DFT results

formula, space group, system, theory, remark, result
CrLaO6Sb, Cc, -, r²SCAN+U and HSE06, signs depend on the cell's orientation, piezoelectric charge coefficient d31 -2.0 pC/N; piezoelectric charge coefficient d32 2.0 pC/N; piezoelectric charge coefficient d33 -0.1 pC/N; piezoelectric charge coefficient d35 -7.4 pC/N
Sr2InTaO6, Fm-3m, electrons, HSE06+SOC, -, S at carrier concentration 1e+18 cm⁻³ and T = 600 K -804 μV/K; S at carrier concentration 1e+19 cm⁻³ and T = 600 K -606 μV/K; S at carrier concentration 1e+20 cm⁻³ and T = 600 K -409 μV/K; S at carrier concentration 1e+21 cm⁻³ and T = 600 K -222 μV/K